Computed values

Compound; Symmetry; Case; Theory; Remark; Energy of formation [eV]
InCuPdRh; F-43m; neutral In vacancy defect, 32-site supercell, all Δμ = 0 relative to the elemental phases; DFT-HSE06; doubtful: it includes the strain energy of another functional's geometry; 4.34
SnGe; P2_1; neutral Ge vacancy defect (site 1 of 3), Sn-rich limit, 24-atom supercell; PET-OMat-S (machine-learned potential); -; 1.21
Y3Cu2In3; P31m; neutral Cu-on-In antisite, 24-atom cell, from the pure elements; WC; doubtful: it includes the strain energy of another functional's geometry; 1.15
SnGeSi6; P3m1; neutral interstitial O atom, 32-site supercell, all Δμ = 0 relative to the elemental phases; DFT-r2SCAN; -; -2.90
Zn8ScMg3; P3m1; neutral Sc on the Zn site (site 4 of 4), 36-site supercell, all Δμ = 0 relative to the elemental phases; DFT (LDA); doubtful: it includes the strain energy of another functional's geometry; 0.20
Sn2CaBaO6; Pmn2_1; neutral O vacancy defect (site 1 of 4), 40-site supercell, all Δμ = 0 relative to the elemental phases; DFT-r2SCAN; -; 4.48
IrB; P6_3/mmc; neutral B vacancy defect, Ir-rich limit, 32-atom supercell; DFT-r2SCAN; -; 0.16
Al2Ga2In3As7; P1; neutral As on the Ga site (site 2 of 2), 28-site supercell, all Δμ = 0 relative to the elemental phases; DFT-HSE06; doubtful: it includes the strain energy of another functional's geometry; 2.37
In5P2As2Sb; Cm; neutral In vacancy (next to 2 As and 2 P), 30-atom cell, from the pure elements; DFT-HSE06; doubtful: it includes the strain energy of another functional's geometry; 4.57
PtZrHfTe6; P3m1; neutral Te vacancy defect (site 4 of 6), 36-site supercell, all Δμ = 0 relative to the elemental phases; optB88-vdW; doubtful: it includes the strain energy of another functional's geometry; 1.65
Sb2AsS2; -; neutral Sb vacancy (3-fold site) in a sheet, 30-atom cell, from the pure elements; r²SCAN+SOC; doubtful: it includes the strain energy of another functional's geometry; 2.08
IrAg2CuAl4; P3m1; neutral Ir-on-Al antisite (next to 3 Ir), 32-atom cell, from the pure elements; TM; doubtful: it includes the strain energy of another functional's geometry; 1.30